DFT results

| crystal | symmetry | method | remark | bulk over shear modulus | longitudinal sound speed [km/s] | transverse sound speed [km/s] | mean sound speed [km/s] | Debye temperature [K] | minimum lattice thermal conductivity [W/(m K)] |
|---|---|---|---|---|---|---|---|---|---|
| NbW₃Te₆Se₂ | Pmm2, #25 | r2SCAN+rVV10 | metallic, and in good metals electrons carry most of the heat | 1.39 | 3.09 | 1.87 | 2.07 | 211 | 0.45 |